## CdZn5S6 (space group P3m1)
r2SCAN+rVV10 results
computed band gap: 2.16 eV

## zinc blende SiGe (space group No. 216)
HSE06 results
computed band gap: 1.16 eV
experiment: Si0.5Ge0.5 (alloy, amorphous): optical gap 1.45 eV (film, hydrogenated a-Si,Ge:H, about 50 at.% Ge, glow discharge, Tauc plot)

## SnSi2 (space group No. 156)
RPBE results
computed band gap: 0.00 eV

## ScN (space group No. 186), at the lattice parameters of InN
HSE06 results
computed band gap: 4.10 eV
experiment: unstrained ScN (Fm-3m): band gap 0.9 eV

## α-LiH2N (space group No. 82)
HSE06@PBE results
computed band gap: 4.79 eV

## zinc blende GaN, 4.5 GPa
GW (G₀W₀@PBE) results
computed band gap: 2.65 eV
experiment: GaN (zincblende, F-43m) at ambient pressure: band gap 3.27 eV (direct)

## RbH8InN4 (space group P4/n)
PBE results
computed band gap: 2.58 eV

## MgHg3Zn4S8 (space group No. 6)
PBE0@PBE results
computed band gap: 2.48 eV

## ZrSi3C2Ge2 (space group No. 156), 6 GPa
rSCAN results
computed band gap: 0.00 eV

## InAlGa2O6 (space group No. 146), under uniaxial strain of +2% in the [1-100] direction
PBE0@PBE results
computed band gap: 4.55 eV

## La2BiAlO6 (space group No. 12)
PBEsol results
computed band gap: 2.44 eV

## ferroelectric LiNbO3 (space group R3c), -1% uniaxial strain along [11-20]
HSE06@PBE results
computed band gap: 5.42 eV
experiment: unstrained LiNbO3 (trigonal, R3c): band gap 4.0 eV